Calculated properties

- diamond cubic Si (Fd-3m), Zn on Si's site next to interstitial Ni, in its lowest form at each charge: hybrid DFT (HSE06) (remark: the spin is unsure) minimum principal component of the elastic dipole tensor for q = 0 (positive = expansive) 0.8 eV, intermediate eigenvalue of the elastic dipole tensor in charge state 0 (positive for lattice expansion) 0.8 eV, elastic dipole tensor, max. principal value (q = 0, > 0 for expansion) 9.5 eV
- gallium nitride, Zn(Ga)–Fe(Ga) pair, lowest formation energy configuration for each q: DD-r2SCAN (remark: not checked against measurements) lowest diagonal component of the elastic dipole tensor in its principal axes, for charge state -1 and a Fermi level at the valence band edge (positive if it swells the crystal) 3.3 eV, elastic dipole tensor, middle principal component, q = -1, EF at VBM, positive if the defect expands the lattice 3.3 eV, highest principal component of the elastic dipole tensor, P_max (charge state -1, Fermi level at the valence band maximum, positive for expansion of the host) 5.2 eV
- wurtzite AlN (P63mc), C on N's site next to Zr on Al's site, in its lowest form at each charge: hybrid DFT (HSE06) (remark: not checked against measurements) minimum principal component of the elastic dipole tensor for q = 0 (positive = expansive) 9.2 eV, intermediate eigenvalue of the elastic dipole tensor in charge state 0 (positive for lattice expansion) 19.0 eV, elastic dipole tensor, max. principal value (q = 0, > 0 for expansion) 19.0 eV
- monoclinic hafnia, Ta(Hf)–Lu(Hf) pair, lowest formation energy configuration for each q: DFT (r2SCAN) (remark: the supercell may bias an open shell's anisotropy; not checked against measurements) lowest diagonal component of the elastic dipole tensor in its principal axes, for charge state -1 and a Fermi level at the valence band edge (positive if it swells the crystal) 2.1 eV, elastic dipole tensor, middle principal component, q = -1, EF at VBM, positive if the defect expands the lattice 2.9 eV, highest principal component of the elastic dipole tensor, P_max (charge state -1, Fermi level at the valence band maximum, positive for expansion of the host) 7.4 eV
- quartz (silica) (P3221), C(Si)–C(O) pair, lowest formation energy configuration for each q: DD-r2SCAN (remark: the supercell may bias an open shell's anisotropy; not checked against measurements) lowest diagonal component of the elastic dipole tensor in its principal axes, for charge state +1 and a Fermi level at the valence band edge (positive if it swells the crystal) -17.1 eV, elastic dipole tensor, middle principal component, q = +1, EF at VBM, positive if the defect expands the lattice -3.1 eV, highest principal component of the elastic dipole tensor, P_max (charge state +1, Fermi level at the valence band maximum, positive for expansion of the host) 7.1 eV
- baddeleyite (zirconium dioxide), Si(Zr)–Nb(Zr) pair, lowest formation energy configuration for each q: hybrid DFT (HSE06) (remark: not checked against measurements) lowest diagonal component of the elastic dipole tensor in its principal axes, for charge state +1 and a Fermi level at the valence band edge (positive if it swells the crystal) -21.2 eV, elastic dipole tensor, middle principal component, q = +1, EF at VBM, positive if the defect expands the lattice -4.1 eV, highest principal component of the elastic dipole tensor, P_max (charge state +1, Fermi level at the valence band maximum, positive for expansion of the host) -0.6 eV
- beta-silicon carbide, V(Si)–O(C) pair, lowest formation energy configuration for each q: hybrid DFT (HSE06) (remark: the spin is unsure; not checked against measurements) minimum principal component of the elastic dipole tensor for q = 0 (positive = expansive) -5.2 eV, intermediate eigenvalue of the elastic dipole tensor in charge state 0 (positive for lattice expansion) -5.2 eV, elastic dipole tensor, max. principal value (q = 0, > 0 for expansion) 5.6 eV
- α-aluminum oxide, Hf(Al)–C(O) pair, lowest formation energy configuration for each q: DFT (r2SCAN) (remark: not checked against measurements) lowest diagonal component of the elastic dipole tensor in its principal axes, for charge state +1 and a Fermi level at the valence band edge (positive if it swells the crystal) 16.8 eV, elastic dipole tensor, middle principal component, q = +1, EF at VBM, positive if the defect expands the lattice 23.0 eV, highest principal component of the elastic dipole tensor, P_max (charge state +1, Fermi level at the valence band maximum, positive for expansion of the host) 32.3 eV